Computed values

bare W(110) surface, reaction Hf(OiPr)4 → C12H27HfO4* + H* (by C-H scission; Hf(OiPr)4 = tetraisopropoxohafnium) at a full inhibitor layer of aniline (bound by aniline → C6H6N* + ½ H2; 2.7 per nm²), 1.48 nm² periodic slab, gas held at 10 Pa | transition-state theory on rev-vdW-DF2//r2SCAN+rVV10 (remark: not checked against measurements; with estimated vibrations) | log10 of the rate constant of the reaction from the adsorbed state in s⁻¹ (250 °C): -1.9